DFT results

LaIr2Al5 (Immm) | DFT-r2SCAN | unscreened Drude plasma frequency ħω_p 4.82 eV | minimum principal-axis bare plasma energy ħω_p,min 3.87 eV | position of the lowest plasmon resonance 15.46 eV | −Re(ε)/Im(ε) at a wavelength of 633 nm 0.28 | solar absorptivity of the opaque material 40 % | fraction of daylight transmitted by a 10-nm-thick film 29 %
CrPrB4 (Pbam, no. 55) | DFT-r2SCAN | total mag. moment w/o 4f contribution 0.00 μB per formula unit
SnFr2TeS2 (C2/m, no. 12) | r2SCAN+rVV10 | mean Bader effective charge QB of Fr 0.81 e | mean Bader effective charge QB of Sn 1.32 e | mean Bader effective charge QB of Te -0.81 e | mean Bader effective charge QB of S -1.06 e
Cu3AsS4 (Pmn21, no. 31) | DFT-r2SCAN | electric field gradient Vzz at As 0.63 ×10²¹ V/m² | quadrupole asymmetry parameter for arsenic 0.56 | As quadrupolar coupling constant CQ (absolute value) 4.76 MHz | frequency of the uppermost As NQR line 2.50 MHz